First-principles data

Q: What does r²SCAN give for a neutral Ge vacancy (10-fold site) in BaRh6Ge4 (space group P-6m2) (33-atom cell)?
A: The mean outward displacement of first-shell atoms from the defect site is -0.030 Å and the largest atomic shift in the host crystal is 0.235 Å.

Q: What does r²SCAN give for Ru_W^{0} in orthorhombic TiNbWRu (space group #47) (32 atoms per supercell)?
A: The mean outward displacement of first-shell atoms from the defect site is -0.015 Å and the largest atomic shift in the host crystal is 0.028 Å.

Task: estimate the r²SCAN+rVV10 result for Ta_W^{0} (next to 1 S and 5 Se) in monoclinic TaW3S3Se5 (space group #8) (24 atoms per supercell).
Answer: mean outward displacement of first-shell atoms from the defect site 0.025 Å and largest atomic shift in the host crystal 0.042 Å

Q: What does HSE give for Zr_Lu^{0} (site 1 of 2) in triclinic Lu4Zr3O12 (space group #2) (38 atoms per supercell)?
A: The mean outward displacement of first-shell atoms from the defect site is -0.047 Å and the largest atomic shift in the host crystal is 0.147 Å.